When an O atom (bonded to 2 In and 2 Zn; 3.68 Å from the defect) at an O vacancy (charge +2; the missing O was bonded to 3 In and 1 Zn; nearest metals Zn at 2.0 Å, In at 2.4 Å, In at 2.5 Å, In at 2.6 Å and In at 3.3 Å) in amorphous ternary oxide containing indium and zinc in a mole ratio of 2 to 1 is calculated with r2SCAN meta-GGA (remark: such values missed their lab check; a learned potential made the glass), the quadrupole coupling C_Q of ¹⁷O is -1.20 MHz and the field-gradient asymmetry η is 0.38. When an O atom (bonded to 1 In and 2 Ga; 2.88 Å from the defect) at an O vacancy holding one H (charge -1; as H on metal; the missing O was bonded to 3 Ga; nearest metals Ga at 1.9 Å, Ga at 2.1 Å, Ga at 2.4 Å, Ga at 2.7 Å and Ga at 3.4 Å) in amorphous ternary oxide containing indium and gallium in a mole ratio of 1 to 2 is calculated with LAK on r2SCAN geometries (remark: such values missed their lab check; a learned potential made the glass; it may ionize in a larger cell; metals trap two of the electrons, and in HSE06 such forms are almost never as stable as charge +1), the quadrupole coupling C_Q of ¹⁷O is 3.58 MHz. We ran r2SCAN meta-GGA on an O atom (bonded to 4 Zn; 3.15 Å from the defect) at interstitial H (charge +1; as a hydroxyl; nearest metals Ga at 2.3 Å, Zn at 2.6 Å, Zn at 2.6 Å, Ga at 3.1 Å and Zn at 3.1 Å) in amorphous ternary oxide containing gallium and zinc in a mole ratio of 2 to 1 (remark: such values missed their lab check; a learned potential made the glass; the sign means little, as η is near 1) and found that its quadrupole coupling C_Q of ¹⁷O is 1.91 MHz and its field-gradient asymmetry η is 0.97. We ran r2SCAN meta-GGA on an O atom (bonded to 2 In and 2 Ga; 2.66 Å from the defect) at an O vacancy holding one H (charge +1; as H on metal; the missing O was bonded to 2 In and 1 Ga; nearest metals In at 1.9 Å, Ga at 2.0 Å, In at 2.5 Å, In at 3.4 Å and In at 3.4 Å) in amorphous ternary oxide containing indium and gallium in a mole ratio of 2 to 1 (remark: such values missed their lab check; a learned potential made the glass) and found that its quadrupole coupling C_Q of ¹⁷O is 1.74 MHz and its field-gradient asymmetry η is 0.69.